isolated neutral N–Ca atom pair, lowest electronic state found, relative to the separate atoms
functional: scalar-relativistic r²SCAN
remark: not checked against measurements
interaction energy at a separation of 0.9 Å: 39.01 eV
interaction energy at a separation of 1 Å: 22.29 eV
interaction energy at a separation of 1.1 Å: 12.80 eV
interaction energy at a separation of 1.2 Å: 7.286 eV
interaction energy at a separation of 1.3 Å: 3.864 eV
interaction energy at a separation of 1.4 Å: 1.577 eV

Ru(0001), with a quarter layer of O in hcp hollows (2×2), surface Ru atom (bonded to H and 9 Ru; 1.2 Å below the adsorbate-free surface's top heavy atom; one of 2 alike) beside reacted SiH4 (split into SiH2 (on Ru) and 2 × H (on Ru)), coverage 0.99 per nm²
functional: r²SCAN on r²SCAN+rVV10 geometries
remark: other products may be lower
ground-state QTAIM charge of Ru: 0.04 e
Q_Bader of Ru (final state, incl. core-hole charge): -0.25 e

clean Pt(111), dicarbonyl(methylcyclopentadienyl)(nitrosyl)molybdenum adsorbed, 1.07 nm² cell
functional: RPBE//r²SCAN+rVV10
remark: not checked against measurements; its electronic state is in doubt
non-dissociative adsorption energy (negative if bound): -0.56 eV

quartz (SiO₂) (space group P3₂21), Na in an interstitial position (Naᵢ), charge 0, spin 1/2, about C1 symmetry, nucleus: O with 2 Si at 1.60 to 1.76 Å and 1 Na at 2.42 Å, 1.76 Å from the atom with the most spin
functional: HSE
remark: this charge is never the stable one
a_iso(¹⁷O): -127 MHz
uniaxial hyperfine constant b of the oxygen-17 nucleus (A∥ = a + 2b): -18.5 MHz
¹⁷O quadrupole coupling constant: -4.08 MHz
quadrupole asymmetry parameter: 0.76
site spin magnetisation (Voronoi-cell integration): 0.132 electrons
s-projected spin magnetization within the atom's PAW sphere: 0.014 electrons

near-interface Si dangling-bond defect backed by one Si and two O in SiO₂ on Si(111), 1.4 Å into the amorphous SiO2 from interface 1, total charge 0, reaction: Si• + H2 → Si-H + H
functional: r²SCAN
remark: one path at one site in one model; the released atom ends up bonded, not free; an end point may not be fully relaxed; the same calculation in HSE06 missed its lab check
initial-state energy relative to the isolated neutral dangling bond and gas-phase H₂: 0.06 eV
reaction energy at infinite separation of reactants and products: 0.83 eV

gas-phase dissociative electron attachment e⁻ + PhPO3H2 → Ph + PO(OH)2⁻, parent molecule: phenylphosphonic acid
functional: B2GP-PLYP-D3(BJ)//ωB97X-D3(BJ)
remark: not checked against measurements
thermochemical reaction threshold ΔE(0 K): 2.05 eV

bare CoSi2(111), ending in a Si-Co-Si trilayer, surface Co atom (bonded to 7 Si, and to S of the adsorbate; 0.5 Å below the adsorbate-free surface's top heavy atom) beside reacted H2S (split into SH (on Co and Si) and H (on Co)), coverage 0.91 per nm²
functional: r²SCAN+rVV10
remark: other products may be lower
length of the shortest cobalt–silicon bond: 2.29 Å
longest Co–Si bond length: 2.40 Å
Co–S bond length to the adsorbate: 2.31 Å

orthorhombic nickel silicide (NiSi) (space group Pnma), isolated [100] wire in vacuum, 1.5 nm in diameter,, 76 atoms per repeat, as Ni38Si38
functional: r²SCAN
average change in bond distances from the unrelaxed bulk cut to the optimized geometry: -1.1 %
maximum internuclear distance across the wire: 15.0 Å